DFT results

According to Boltzmann equation in r²SCAN, with Ba's mass set to 28, BaSiN2 (Cmce) (temperature: 300, mass of: Ba, mass: 28.0) has a share of the lattice thermal conductivity that is tunnelling between modes at 300 K by the Boltzmann equation in r2SCAN, with one element's mass changed of 3.96 %, a share of the heat-carrying phonons' scattering that is by four-phonon collisions at 300 K by the Boltzmann equation in r2SCAN, with one element's mass changed of 6.3 %, a free path beyond which half of the heat is carried at 300 K by the Boltzmann equation in r2SCAN, with one element's mass changed of 25.4 nm, a lattice thermal conductivity along a at 300 K by the Boltzmann equation in r2SCAN, with one element's mass changed of 13.28 W/(m K), a lattice thermal conductivity along b at 300 K by the Boltzmann equation in r2SCAN, with one element's mass changed of 5.74 W/(m K) and a lattice thermal conductivity along c at 300 K by the Boltzmann equation in r2SCAN, with one element's mass changed of 11.53 W/(m K).

According to r2SCAN, Y3Ge4 (Cmcm) has a ratio of the second-greatest to the greatest of the three principal plasma energies of 0.95, a share of sunlight that a flat surface absorbs of 47 %, a transmittance of daylight through a film 10 nm thick of 24 %, a plasmonic quality −ε1/ε2 at 633 nm of 0.00, a reflectance at 633 nm of 54 % and a contrast of the reflectance between polarisations at 633 nm of 9 points.

At the r2SCAN level, a (100)-oriented surface of Lu4Se3Si (I4/mmm) shows a work function of 2.9 eV.

At the HSE06 level, alpha-B2O3 (P3121) (temperature: 300) shows a lattice thermal conductivity in its best direction at 300 K by the Boltzmann equation in HSE06 of 8.63 W/(m K), a mean lattice thermal conductivity with one isotope of each element at 300 K by the Boltzmann equation in HSE06 of 7.13 W/(m K), a share of the heat-carrying phonons' scattering that is by four-phonon collisions at 300 K by the Boltzmann equation in HSE06 of 15.7 %, a free path beyond which half of the heat is carried at 300 K by the Boltzmann equation in HSE06 of 8.2 nm, a lattice thermal conductivity along a at 300 K by the Boltzmann equation in HSE06 of 8.63 W/(m K) and a lattice thermal conductivity along b at 300 K by the Boltzmann equation in HSE06 of 8.63 W/(m K). When B2O3 (amorphous) is measured, the thermal conductivity is 0.58 W/(m K) (300 K).

According to r2SCAN, a (001)-oriented surface of As5O14Sc (Pnma) has a surface energy of 0.3 J/m2.

According to Boltzmann equation in r²SCAN, with Cr's mass set to 69.7, CoCr2O4 spinel (temperature: 300, mass of: Cr, mass: 69.7) (remark: without scattering by spins) has a mean lattice thermal conductivity at 300 K by the Boltzmann equation in r2SCAN, with one element's mass changed of 50.21 W/(m K), a lattice thermal conductivity in its best direction at 300 K by the Boltzmann equation in r2SCAN, with one element's mass changed of 50.21 W/(m K), a lattice thermal conductivity in its worst direction at 300 K by the Boltzmann equation in r2SCAN, with one element's mass changed of 50.21 W/(m K), a ratio of the best direction's lattice thermal conductivity to the worst's at 300 K by the Boltzmann equation in r2SCAN, with one element's mass changed of 1.00, a mean lattice thermal conductivity with one isotope of each element at 300 K by the Boltzmann equation in r2SCAN, with one element's mass changed of 50.68 W/(m K) and a lattice thermal conductivity along a at 300 K by the Boltzmann equation in r2SCAN, with one element's mass changed of 50.21 W/(m K).

At the r²SCAN+rVV10 level, Pd3Rb2Se4 (Fddd) shows a formation energy of -0.8 eV/atom.

According to r²SCAN+rVV10, the (121) surface of HgCd4Te5 (I-4) has a surface energy of 0.4 J/m2.

According to r²SCAN0, Zn3Ta2O8 (C2/c) has an electronic permittivity of 3.67, a lowest optical vibration at Γ of 72 cm⁻¹ and a highest vibration at Γ, with the longitudinal shift of 858 cm⁻¹.

At the r2SCAN level, a (110)-oriented surface of Cu2MgS3SeSi (Pmn2_1) shows a surface energy of 0.3 J/m2.

At the r²SCAN+rVV10, without spin-orbit coupling, at 300 K level, BiInSe (Pnma) shows a density-of-states mass of the electrons of 0.19 mₑ and a density-of-states mass of the holes of 1.61 mₑ.

At the r2SCAN level, Al2C3Zr5 (R-3m) shows a density of 5.48 g/cm³, an energy above competing phases of 32 meV/atom, a cohesive energy of 6.65 eV/atom and a states at Fermi level of 0.26 per eV per atom.